ZrO2:(Y,V) in the polar Pca2₁ phase, on 6.25% and 6.25% of cation sites respectively, zero stress, single Zr28Y2V2O64 SQS cell, homogeneous polarization switching with polar and spacer layers interchanged / DFT-PBEsol (remark: not checked against measurements) / switching barrier 13.7 meV per formula unit / energy of the reversed state relative to the start, with the dopants left in place 0.4 meV per formula unit / spontaneous polarization (half the charge switched along c) 45.6 μC/cm²
polar orthorhombic (Pca21) Hf0.5Zr0.5O2 with Gd on 6.25% of the cation sites and compensating vacancies on 1.56% of the O sites, (001) film, +2% biaxial strain, Hf15Zr15Gd2O63 SQS cell, homogeneous polarization switching with polar and spacer layers interchanged / DFT (LDA) (remark: not checked against measurements; probably an upper bound) / switching barrier 26.3 meV per formula unit
polar orthorhombic (Pca21) ZrO2 with Zn on 3.12% of the cation sites and Mo on 3.12% of the cation sites, stress-free, one quasi-random Zr30ZnMoO64 cell, uniform polarization reversal with the polar and spacer layers swapping roles / DFT-r2SCAN (remark: not checked against measurements; another path to the same state is lower) / switching barrier 57.1 meV per formula unit
Zn and Si co-doped wurtzite AlN (16.7% and 16.7% of cation sites, respectively), film orientation (0001), +2% biaxial strain, single quasi-random Al32Zn8Si8N48 supercell, lowest unconstrained path located for switching 48 formula units / HSE06 on r2SCAN+rVV10 geometries (remark: not checked against measurements) / switching barrier 86.9 meV per formula unit
polar orthorhombic (Pca21) ZrO2 with Ga on 6.25% of the cation sites and compensating vacancies on 1.56% of the O sites, film orientation (001), -1% biaxial strain, single quasi-random Zr30Ga2O63 supercell, lowest unconstrained path located for switching 32 formula units / DFT-PBEsol (remark: not checked against measurements) / switching barrier 25.5 meV per formula unit
polar orthorhombic HfO2 with Ce substituting for 6.25% of the cations, film orientation (001), biaxial strain +1%, one Hf30Ce2O64 SQS, switching path: uniform, via tetragonal / HSE06 on r2SCAN+rVV10 geometries (remark: not checked against measurements; the tetragonal structure is distorted) / switching barrier 69.2 meV per formula unit
wurtzite ZnS with Mg on 4.17% of the cation sites, stress-free, one quasi-random Zn46Mg2S48 cell, uniform polarization reversal through the layered hexagonal structure / DFT (LDA) (remark: not checked against measurements) / switching barrier 346.6 meV per formula unit / energy of the reversed state relative to the start, with the dopants left in place 0.0 meV per formula unit
polar orthorhombic ZrO2 with Ti substituting for 12.5% of the cations, film orientation (001), -2% biaxial strain, single quasi-random Zr28Ti4O64 supercell, lowest unconstrained path located for switching 32 formula units / DFT-PBEsol (remark: not checked against measurements; the path passes a structure below both polar states) / switching barrier 18.6 meV per formula unit
polar orthorhombic (Pca21) HfO2 with La on 6.25% of the cation sites and compensating vacancies on 1.56% of the O sites, (111) film, -1% biaxial strain, Hf30La2O63 SQS cell, homogeneous polarization switching with polar and spacer layers interchanged / DFT (LDA) (remark: not checked against measurements) / switching barrier 61.3 meV per formula unit / energy of the reversed state relative to the start, with the dopants left in place 32.3 meV per formula unit / spontaneous polarization (half the charge switched along c) 53.1 μC/cm²
HfO2:(Si,Sn) in the polar Pca2₁ phase, on 6.25% and 6.25% of cation sites respectively, zero stress, single Hf28Si2Sn2O64 SQS cell, homogeneous polarization switching with polar and spacer layers interchanged / DFT-r2SCAN (remark: not checked against measurements; the polar phase is strongly distorted) / switching barrier 6.6 meV per formula unit / energy of the reversed state relative to the start, with the dopants left in place -1.4 meV per formula unit / spontaneous polarization (half the charge switched along c) 28.2 μC/cm²
wurtzite AlN with Y on 8.33% of the cation sites, (0001) film at -3% biaxial strain, one quasi-random Al44Y4N48 cell, uniform polarization reversal through the layered hexagonal structure / HSE06 on r2SCAN+rVV10 geometries (remark: not checked against measurements; the band's highest image may be no saddle) / switching barrier 616.3 meV per formula unit
S-substituted polar orthorhombic Hf0.5Zr0.5O2 (Pca2_1) with S on 1.56% of the anion sites, stress-free, single Hf16Zr16O63S special quasirandom structure, collective polarization reversal through the nonpolar tetragonal intermediate / DFT (LDA) (remark: not checked against measurements) / switching barrier 69.6 meV per formula unit / energy of the reversed state relative to the start, with the dopants left in place 1.6 meV per formula unit / spontaneous polarization (half the charge switched along c) 58.8 μC/cm²